Simulation summary

Q: What does HSE12 give for the (100) surface plane of Tl5LaTe4 in No. 12 (9.9 Å film)?
A: The calculated smallest direct gap is 2.088 eV.